At the Boltzmann equation in r2SCAN level, Be1 Cu2 Si1 Te4 in I4̄2m shows a fractional contribution of intermode tunnelling to κ_ph at T = 300 K from the phonon Boltzmann equation in r2SCAN of 0.63 %, a κ_ph anisotropy ratio (max/min, 300 K, r2SCAN-BTE) of 1.29, a smallest principal value of the lattice thermal conductivity tensor at 300 K calculated with the r²SCAN functional of 11.2 W/mK, a mean relative spectral width of the phonon modes at 300 K from Boltzmann transport theory at the r²SCAN level of 0.90 % and a BTE-calculated mean phonon thermal conductivity κ_ph at 300 K using the r²SCAN functional of 13.35 W/mK.

According to Boltzmann equation in r2SCAN, MgGeAs2 in I-42d has a fractional contribution of intermode tunnelling to κ_ph at T = 300 K from the phonon Boltzmann equation in r2SCAN of 0.97 %, a κ_ph anisotropy ratio (max/min, 300 K, r2SCAN-BTE) of 1.12, a smallest principal value of the lattice thermal conductivity tensor at 300 K calculated with the r²SCAN functional of 15.2 W/mK, a mean relative spectral width of the phonon modes at 300 K from Boltzmann transport theory at the r²SCAN level of 0.60 % and a BTE-calculated mean phonon thermal conductivity κ_ph at 300 K using the r²SCAN functional of 15.85 W/mK.

At the Boltzmann equation in r2SCAN level, Ge1 K2 O15 Si6 in Cc shows a fractional contribution of intermode tunnelling to κ_ph at T = 300 K from the phonon Boltzmann equation in r2SCAN of 55.00 % and a mean relative spectral width of the phonon modes at 300 K from Boltzmann transport theory at the r²SCAN level of 3.00 %.

At the Boltzmann equation in r2SCAN level, α-BaZn₂As₂ shows a fractional contribution of intermode tunnelling to κ_ph at T = 300 K from the phonon Boltzmann equation in r2SCAN of 7.35 %, a κ_ph anisotropy ratio (max/min, 300 K, r2SCAN-BTE) of 1.70, a worst-direction phonon thermal conductivity k_ph at 300 K (Boltzmann transport, r2SCAN) of 1.73 W/mK, a mean relative spectral width of the phonon modes at 300 K from Boltzmann transport theory at the r²SCAN level of 1.93 % and a directionally averaged lattice contribution to the thermal conductivity at 300 K (DFT, r2SCAN) of 2.2 W/mK.

According to Boltzmann equation in r2SCAN, C3 N3 Rh1 Sr3 in P6₃/m has a fractional contribution of intermode tunnelling to κ_ph at T = 300 K from the phonon Boltzmann equation in r2SCAN of 13.83 %, a κ_ph anisotropy ratio (max/min, 300 K, r2SCAN-BTE) of 1.70, a worst-direction phonon thermal conductivity k_ph at 300 K (Boltzmann transport, r2SCAN) of 1.46 W/mK, a mean relative spectral width of the phonon modes at 300 K from Boltzmann transport theory at the r²SCAN level of 4.75 % and a BTE-calculated mean phonon thermal conductivity κ_ph at 300 K using the r²SCAN functional of 1.81 W/mK.

At the Boltzmann equation in r2SCAN level, Co1 Nb1 O4 in C2/m shows a fractional contribution of intermode tunnelling to κ_ph at T = 300 K from the phonon Boltzmann equation in r2SCAN of 1.02 %, a κ_ph anisotropy ratio (max/min, 300 K, r2SCAN-BTE) of 1.33, a smallest principal value of the lattice thermal conductivity tensor at 300 K calculated with the r²SCAN functional of 23.5 W/mK, a mean relative spectral width of the phonon modes at 300 K from Boltzmann transport theory at the r²SCAN level of 0.76 % and a BTE-calculated mean phonon thermal conductivity κ_ph at 300 K using the r²SCAN functional of 26.24 W/mK.

According to Boltzmann equation in r2SCAN, Au1 O6 Sc3 in P1̄ has a fractional contribution of intermode tunnelling to κ_ph at T = 300 K from the phonon Boltzmann equation in r2SCAN of 6.40 %, a κ_ph anisotropy ratio (max/min, 300 K, r2SCAN-BTE) of 1.78, a smallest principal value of the lattice thermal conductivity tensor at 300 K calculated with the r²SCAN functional of 5.29 W/mK, a mean relative spectral width of the phonon modes at 300 K from Boltzmann transport theory at the r²SCAN level of 2.40 % and a BTE-calculated mean phonon thermal conductivity κ_ph at 300 K using the r²SCAN functional of 7.47 W/mK.

According to Boltzmann equation in r2SCAN, wurtzite-stannite Cu₂CdSiSe₄ has a fractional contribution of intermode tunnelling to κ_ph at T = 300 K from the phonon Boltzmann equation in r2SCAN of 4.19 %, a κ_ph anisotropy ratio (max/min, 300 K, r2SCAN-BTE) of 1.47, a worst-direction phonon thermal conductivity k_ph at 300 K (Boltzmann transport, r2SCAN) of 2.21 W/mK, a mean relative spectral width of the phonon modes at 300 K from Boltzmann transport theory at the r²SCAN level of 3.37 % and a BTE-calculated mean phonon thermal conductivity κ_ph at 300 K using the r²SCAN functional of 2.86 W/mK.

According to Boltzmann equation in r2SCAN, wurtz-stannite Cu₂MgSiSe₄ has a fractional contribution of intermode tunnelling to κ_ph at T = 300 K from the phonon Boltzmann equation in r2SCAN of 4.00 %, a κ_ph anisotropy ratio (max/min, 300 K, r2SCAN-BTE) of 1.20, a worst-direction phonon thermal conductivity k_ph at 300 K (Boltzmann transport, r2SCAN) of 3.10 W/mK, a mean relative spectral width of the phonon modes at 300 K from Boltzmann transport theory at the r²SCAN level of 2.30 % and a directionally averaged lattice contribution to the thermal conductivity at 300 K (DFT, r2SCAN) of 3.51 W/mK.

According to Boltzmann equation in r2SCAN, Cu2 Mg1 Si1 Te4 in I4̄2m has a fractional contribution of intermode tunnelling to κ_ph at T = 300 K from the phonon Boltzmann equation in r2SCAN of 1.00 %, a κ_ph anisotropy (most conductive over least conductive direction) at T = 300 K in r2SCAN of 1.27, a smallest principal value of the lattice thermal conductivity tensor at 300 K calculated with the r²SCAN functional of 5.23 W/mK, an average frequency-normalised phonon broadening at 300 K at the r2SCAN level of 1.2 % and a BTE-calculated mean phonon thermal conductivity κ_ph at 300 K using the r²SCAN functional of 6.15 W/mK.

At the Boltzmann equation in r2SCAN level, chalcopyrite CuAlTe₂ shows a fractional contribution of intermode tunnelling to κ_ph at T = 300 K from the phonon Boltzmann equation in r2SCAN of 1.12 %, a κ_ph anisotropy ratio (max/min, 300 K, r2SCAN-BTE) of 1.01, a worst-direction phonon thermal conductivity k_ph at 300 K (Boltzmann transport, r2SCAN) of 9.79 W/mK, a mean relative spectral width of the phonon modes at 300 K from Boltzmann transport theory at the r²SCAN level of 1.09 %, a BTE-calculated mean phonon thermal conductivity κ_ph at 300 K using the r²SCAN functional of 9.88 W/mK and an average lattice thermal conductivity at 300 K for a grain size of 20 nm (r2SCAN) of 2.11 W/mK. When CuAlTe2 (I-42d) is measured, the thermal conductivity is 0.032 W/(cm K), or 3.2 W/(m K) (chalcopyrite).

According to Boltzmann equation in r2SCAN, Cu1 O3 Ta1 in C2/m has a fractional contribution of intermode tunnelling to κ_ph at T = 300 K from the phonon Boltzmann equation in r2SCAN of 9.92 %, a κ_ph anisotropy ratio (max/min, 300 K, r2SCAN-BTE) of 2.80, a worst-direction phonon thermal conductivity k_ph at 300 K (Boltzmann transport, r2SCAN) of 1.80 W/mK, a mean relative spectral width of the phonon modes at 300 K from Boltzmann transport theory at the r²SCAN level of 3.07 % and a directionally averaged lattice contribution to the thermal conductivity at 300 K (DFT, r2SCAN) of 3.14 W/mK.

At the Boltzmann equation in r2SCAN level, HfAsTe in Immm shows a fractional contribution of intermode tunnelling to κ_ph at T = 300 K from the phonon Boltzmann equation in r2SCAN of 0.60 % and a mean relative spectral width of the phonon modes at 300 K from Boltzmann transport theory at the r²SCAN level of 0.34 %.

According to Boltzmann equation in r2SCAN, O6 Sb1 Ti1 Y1 in P312 has a fractional contribution of intermode tunnelling to κ_ph at T = 300 K from the phonon Boltzmann equation in r2SCAN of 2.77 %, a κ_ph anisotropy ratio (max/min, 300 K, r2SCAN-BTE) of 1.27, a worst-direction phonon thermal conductivity k_ph at 300 K (Boltzmann transport, r2SCAN) of 7.43 W/mK, a mean relative spectral width of the phonon modes at 300 K from Boltzmann transport theory at the r²SCAN level of 1.67 % and a directionally averaged lattice contribution to the thermal conductivity at 300 K (DFT, r2SCAN) of 8.76 W/mK.

At the Boltzmann equation in r2SCAN level, Mo3N2 in R-3m shows a fractional contribution of intermode tunnelling to κ_ph at T = 300 K from the phonon Boltzmann equation in r2SCAN of 0.95 % and a mean relative spectral width of the phonon modes at 300 K from Boltzmann transport theory at the r²SCAN level of 1.25 %.

According to Boltzmann equation in r2SCAN, Mg2SeS in P-4m2 has a fractional contribution of intermode tunnelling to κ_ph at T = 300 K from the phonon Boltzmann equation in r2SCAN of 0.32 %, a κ_ph anisotropy ratio (max/min, 300 K, r2SCAN-BTE) of 1.29, a worst-direction phonon thermal conductivity k_ph at 300 K (Boltzmann transport, r2SCAN) of 17.10 W/mK, a mean relative spectral width of the phonon modes at 300 K from Boltzmann transport theory at the r²SCAN level of 0.71 % and a BTE-calculated mean phonon thermal conductivity κ_ph at 300 K using the r²SCAN functional of 20.39 W/mK.